Simulation summary

Formula & Symmetry & Case & Method & Remark & Result \\
\hline
the aqueous cleavage of the Ge-Ge bond of Ge(GeH3)(OH)2-GeH3 (a cluster model of germanium) by water & - & 1 further explicit water, in pure water, direct path with no adduct & B3LYP-D4/C-PCM & this method missed its lab check; ωB97M-V's barriers for Ge and SiGe are far above those from measured etch rates & free energy difference at 25 °C between the two points that fix the ωB97M-V barrier (upper minus lower) 166.4 kJ mol⁻¹ \\
alpha-Al2O3 & R-3c, rhombohedral & Ca incorporated on the Al sublattice, charge +2, spin 3/2, about C3 symmetry, nucleus: O with 4 Al at 1.85 to 1.99 Å, 2.65 Å from the atom with the most spin, mean of 3 alike & r2SCAN on HSE06 geometries & the ground state is unsure & CQ(¹⁷O) 1.89 MHz; spin-up minus spin-down electron count in the atom's Voronoi cell 0.032 electrons \\
amorphous indium zinc oxide with an atomic In:Zn ratio of 1:5 & - & O atom (bonded to 2 In and 2 Zn; 3.33 Å from the defect) at interstitial H (charge +1; as a hydroxyl; nearest metals Zn at 2.4 Å, Zn at 2.6 Å, Zn at 2.6 Å, Zn at 2.8 Å and Zn at 2.9 Å) & LAK on r2SCAN geometries & such values missed their lab check; a learned potential made the glass; includes a lasting rearrangement of the glass & ¹⁷O NMR quadrupolar coupling parameter C_Q -1.88 MHz \\
HfO2 in the centrosymmetric orthorhombic Pbcn structure with yttrium and titanium substituting for 12.5% and 6.25% of the cations, respectively, and charge-balancing vacancies at 3.12% of the oxygen positions & - & unstressed, disorder represented by a single Hf26Y4Ti2O62 quasirandom cell & r2SCAN+rVV10 & not checked against measurements & short lattice constant of the pseudocubic cell 5.003 Å; intermediate axis length of the pseudocubic unit cell 5.211 Å; largest pseudocubic lattice parameter 5.651 Å \\
Ni2Si & Pnma, orthorhombic & Hf diffusion by exchange with a vacancy, replacing nickel, paired with a nickel vacancy, b the shortest and c the longest axis & r2SCAN & - & q_Bader(Hf) at the transition state 1.54 e; local magnetic moment on Hf in the transition state 0 Bohr magnetons; relaxation volume ΔV_rel at the transition state 9.6 Å3; minimum Hf-Ni distance at the transition state 2.46 Å; minimum Hf-Si distance at the transition state 2.48 Å \\
a single Fe adatom on Si(100)-(2×1), with one Cl on each dimer atom & - & - & HSE06//r2SCAN+rVV10 & the same calculation in r2SCAN+rVV10 missed its lab check on barriers; the adatom is metastable, as it's lower once it enters or rearranges the surface; it may sink or react before it hops; it lies within the top layers, so is no ordinary adatom; may depend on the cell and k-mesh & adatom migration barrier for hopping in the most favorable direction 0.170 eV; hopping diffusion barrier E_hop along the next-easiest direction after the easiest 0.170 eV \\
ferromagnetic Ni(100) slab with one Hf-for-Ni substitution 5.2 Å below the surface & - & - & RPBE on rescaled rev-vdW-DF2 geometries & the same calculation in rev-vdW-DF2 missed its lab check on pure metals & substitution energy of Hf for Ni relative to solid Hf and ferromagnetic bulk Ni -1.15 eV \\
ordered Hf0.5Zr0.5O2 & Pc, monoclinic & complex of F incorporated on the O sublattice and Ta incorporated on the Hf sublattice, ordered alloy, ground-state structure in each charge state & r2SCAN & the pair may not be bound; the supercell may bias an open shell's anisotropy; not checked against measurements & lowest principal value of the elastic dipole tensor for q = +1, EF = E_VBM (positive = expansive) -5.4 eV; P2 (principal elastic dipole components ordered P1 ≤ P2 ≤ P3, positive = expansive), q = +1, EF = E_VBM 0.2 eV; maximum eigenvalue of the elastic dipole tensor Pij for q = +1 and EF = E_VBM (positive = expansive) 1.0 eV \\
hydrogen-free silicon oxycarbide glass with 9 atomic percent carbon (simulated as Si42C10O64) & - & reaction Si-O + H2S → Si-SH + H-O of one molecule with one Si-O bond, averaged over 3 representative bonds & r2SCAN on r2SCAN+rVV10 geometries & barely checked against measurements; the glass is a bond-switching model; probably about 0.2 eV too low, to judge by coupled cluster on molecules; at some sites a higher saddle may lie on the way & barrier height ΔE‡ relative to the infinitely separated molecule and glass 2.77 eV; ETS − E(lowest state of the molecule beside the bond) 2.94 eV \\
Si0.5Ge0.5(100)-(2×1), with one H on each dimer atom & - & C atom (in C6H18HfN3; bonded to 3 H and N; one of 6 alike) of the adsorbed product of the step Si-H* + Hf(NMe2)4 → Si-Hf(NMe2)3* + HNMe2, coverage 0.82 per nm² & r2SCAN ΔSCF on r2SCAN+rVV10 geometries & not checked against measurements; one random arrangement of the alloy; the product may have lower forms & C 1s core-level shift (CLS) vs. C bonded to 3 H and N in gas-phase TDMAH, averaged over 8 such atoms -0.11 eV; initial-state C 1s binding energy shift vs. C bonded to 3 H and N in gas-phase Hf(NMe2)4, mean of 8 such atoms 0.93 eV; screening contribution to the C 1s CLS relative to gas-phase TDMAHf (C bonded to 3 H and N, averaged over 8 such atoms) -1.04 eV \\
amorphous Si52N56H16 (a model of Si-rich SiN:H at 13 at.% H concentration) & - & reaction Si-N + HBr → Si-Br + H-N of one molecule with one Si-N bond, at one 1.74 Å bond picked for a low transition state and for a low product, with the attacked Si bonded to 2 N and 2 Si, and the leaving N to 1 H and 2 Si at angles of 113° and 138° to the bond & rev-vdW-DF2 on r2SCAN+rVV10 geometries & the same calculation in r2SCAN+rVV10 missed its lab check on reaction energies; the glass is a bond-switching model; the attacked bond doesn't fully break & reaction energy relative to the gas-phase molecule and the pristine glass (negative = exothermic) -0.66 eV \\
the reaction Mo(CH2CHCHCH2)3* → Mo(CH2CHCHCH2)2(CH2CHCCH2)* + H* on Mo(110) precovered with 1.7 CH2CHCHCH2 per nm² & - & 1.75 nm² cell & harmonic transition-state theory on RPBE//rev-vdW-DF2 & any barrier to entering the layer is left out; may be too fast, as any rise to the separated fragments isn't counted & log10(sr) at 300 °C, with sr the reactive sticking coefficient without blocking by the layer -9.0 \\
an isolated pair of neutral Lu atoms & - & lowest electronic state found, relative to the separate atoms & scalar-relativistic PBE0 & not checked against measurements & interatomic potential energy U(r) at r = 0.4 Å 9603.4 eV; interatomic potential energy U(r) at r = 0.45 Å 6631.4 eV; interatomic potential energy U(r) at r = 0.5 Å 4705.6 eV; interatomic potential energy U(r) at r = 0.6 Å 2416.2 eV; interatomic potential energy U(r) at r = 0.7 Å 1298.0 eV; interatomic potential energy U(r) at r = 0.8 Å 731.2 eV \\
amorphous indium gallium oxide with an atomic In:Ga ratio of 2:1 & - & Ga atom (bonded to 4 O at 1.84 to 1.89 Å), pristine structure from quench run 3 & r2SCAN & such values missed their lab check; a learned potential made the glass & ⁷¹Ga QCC (C_Q) -10.0 MHz; η (EFG) 0.48 \\
gaseous Ta(C5H15N2Si)(NtBu)(NMe2)2 (C5H15N2Si has SMILES CN(C)[N-][Si](C)(C)C) & - & from the crystal with space group P21/c, 8 formula units per primitive cell & rev-vdW-DF2 & - & dipole moment 2.84 D; mean bond length ⟨d(Ta–N)⟩ 2.055 Å \\
gaseous ScCl2(NEt2) & - & name: dichloro(diethylamido)scandium & binary-encounter-Bethe (BEB) theory on Hartree-Fock orbitals with an ωB97M-V threshold & not checked against measurements & total ionisation cross section σ_ion for 70 eV electrons 21.7 Å²; total ionisation cross section σ_ion for 100 eV electrons 21.2 Å²; total ionisation cross section σ_ion for 200 eV electrons 16.8 Å²; total ionisation cross section σ_ion for 500 eV electrons 9.81 Å²; total ionisation cross section σ_ion for 1000 eV electrons 5.94 Å² \\